Computed values

We ran transition-state theory on optB88-vdW//r2SCAN+rVV10 on the reaction O-H* + MoOCl4 → O-MoCl4(OH)* on SiOCH model surface of methylated a-SiO2 (2.8 Si-CH3/nm², 1.4 OH/nm²) (cell footprint 1.45 nm², gas pressure set to 10 Pa) (remark: r2SCAN+rVV10 missed its lab check on sticking probabilities; one patch of a glass that a learned potential made; the slab may have a lower form; with estimated vibrations) and found that its log10[k(250 °C)/s⁻¹] for the adsorbed precursor state reacting is 1.1.
We ran r2SCAN on r2SCAN+rVV10 geometries on intact adsorbed pyridine on a-InGaZnO4 (6.9 OH/nm²) (adsorption density 0.86 nm⁻²) (remark: one small patch, and a learned potential made the glass; the surface is metastable, as it has a lower form; a bond of the surface opens) and found that its adsorbate-induced vacuum level shift relative to the adsorbate-free surface is -0.45 eV.
When a free-standing 0.63 nm thick (110) film of RuAl [Pm-3m] (thickness: 3 atomic layers, adsorbate: F (ordered, top side only), coverage: 7.9 atoms/nm²) is calculated with r²SCAN, the relaxed interlayer spacing d_1,2 (layers numbered from the top) is 2.072 Å and the relaxed interlayer spacing d_2,3 (layers numbered from the top) is 2.079 Å.
When a neutral In atom on Ga's site in clean (10-10) surface of GaN (lateral cell area of 1.32 nm²) is calculated with r2SCAN+rVV10 (remark: this method missed its lab check), the ΔE_seg(L6→L1, the top layer), negative for favourable segregation is -0.28 eV, the segregation energy from the sixth atomic layer to the second atomic layer, negative if favourable is 0.03 eV, the total-energy difference E_3rd layer − E_6th layer is -0.13 eV and the layer-6-to-layer-4 segregation energy, negative values favour segregation is -0.01 eV.
We ran scalar-relativistic MP2 on an isolated pair of neutral Cl and Au atoms (lowest electronic state found, head-on collision, by centre-of-mass energy) (remark: not checked against measurements; less sure, as one determinant describes the pair poorly) and found that its distance of closest approach r_0 at E = 1000 eV is 0.609 Å.
We ran HSE on a Si dangling bond (backed by three N) near the interface of Si3N4 on the polar faces of Al0.25Ga0.75N (5.1 Å into the amorphous Si3N4 from interface 2, the N face, (000-1), of Al0.25Ga0.75N against Si3N4, total charge 0, reaction: Si-H + H′2 → Si-H′ + HH′) (remark: one path at one site in one model; the products have a lower arrangement; not checked against measurements) and found that its energy of the reaction end point, taking the isolated charge-neutral passivated site plus H2(g) as zero is 2.16 eV.
We ran PBEsol on r2SCAN geometries on dissolved Ag in NiAl [Pm-3m] (rich limits set by the pure elements or spontaneous vacancies, ignoring other compounds) (remark: the same calculation in r2SCAN missed its lab check; this route is in doubt) and found that its Q (V_Ni mechanism, equilibrium, Ni-rich, from the most stable site) is 4.96 eV and its Al-rich equilibrium activation enthalpy of diffusion via V_Ni, with its most stable site as the zero of energy is 2.57 eV.
When the reaction Zn-O + H2O → Zn-OH + H-O of one molecule with one Zn-O bond in amorphous Zn2SiO4 (at one 1.93 Å bond picked for a low transition state, with the attacked Zn bonded to 4 O, and the leaving O to 1 Si and 2 Zn at angles of 107° and 117° to the bond) is calculated with rev-vdW-DF2 on r2SCAN+rVV10 geometries (remark: the same calculation in r2SCAN+rVV10 missed its lab check on reaction energies; a learned potential made the glass; other bonds change too; the search is unsure in glasses with a metal; the attacked bond doesn't fully break), the energy change on reaction, starting from the free gas and the gas-free glass (negative when favoured) is -0.73 eV.
We ran rev-vdW-DF2 on SiBrCl3 on Si-terminated NbSi2(10-12) (remark: this method missed its lab check on binding energies) and found that its adsorption free energy in the harmonic approximation at 200 °C and 10 Pa is 0.82 eV, its adsorption free energy in the harmonic approximation at 300 °C and 10 Pa is 1.07 eV and its adsorption free energy in the harmonic approximation at 400 °C and 10 Pa is 1.32 eV.
When a free-standing 0.44 nm diameter [110] nanowire of Rh [Fm-3m] (3 atoms per unit cell, T = 300 K, transport along the wire axis) is calculated with PBEsol on rescaled r2SCAN geometries (remark: not checked against measurements; the relaxation wasn't fully converged), the G_ball (ΔE_F = -0.2 eV) is 4.64 G₀, the G_ball (ΔE_F = -0.1 eV) is 3.70 G₀, the G_ball (ΔE_F = +0.1 eV) is 5.28 G₀ and the G_ball (ΔE_F = +0.2 eV) is 5.51 G₀.
We ran rev-vdW-DF2 on the C2H5* fragmentation step giving CH3* + CH2* on an Ru(10-11) slab (remark: not checked against measurements) and found that its reaction energy at infinite separation of the adsorbed species is -0.52 eV.
When polar orthorhombic (Pca2_1) Hf0.5Zr0.5O2, V on 12.5% of cation sites, compensating cation vacancies on 3.12% of cation sites (σ = 0, single SQS configuration, Zr14Hf13V4O64) is calculated with r2SCAN+rVV10, the Z*(V), mean is 5.27 e, the Z*(Hf), mean is 5.38 e, the Z*(Zr), mean is 5.37 e and the Z*(O), mean is -2.60 e.
We ran ωB97M-V//r2SCAN+rVV10 on AlCl3/m-WO3(001) (clean surface) (molecular adsorbate, areal density 0.92 nm⁻²) (remark: not checked against measurements; counts from the monomer, though the vapour can be largely dimers) and found that its E_ads (negative for stable adsorption) is -2.04 eV.
We ran rev-vdW-DF2 on the reaction AlH2F* → AlH2* + F* on W(110) (remark: this method puts whole depositions too far uphill) and found that its reaction energy at infinite separation of the adsorbed species is 0.99 eV.
We ran detailed balance with unit sticking on r2SCAN+rVV10//rev-vdW-DF2 on the SiHI3/TiSi2(021) adsorption system (C49 phase, Si outermost layer, axes ordered a < c < b) (remark: the same calculation in rev-vdW-DF2 missed its lab check on binding energies) and found that its log₁₀ of the desorption rate coefficient in s⁻¹ at 200 °C is 11.8, its log₁₀ of the desorption rate coefficient in s⁻¹ at 300 °C is 12.6 and its log₁₀ of the desorption rate coefficient in s⁻¹ at 400 °C is 13.2.
We ran r2SCAN+rVV10 on the reaction F* + aniline → NHPh* + HF on amorphous Si3N4 functionalized with fluorine at 4.3 atoms/nm² and NH at 4.3 groups/nm² (slab cell with a surface area of 1.16 nm²) (remark: not checked against measurements; its edge-sharing tetrahedra may be unusually reactive; one patch of a glass that a learned potential made; the slab has a lower form) and found that its reaction energy from the separated reactants to the adsorbed products is 0.53 eV, its E(separated products) − E(separated reactants) is 0.81 eV and its E_des of the gaseous product is 0.27 eV.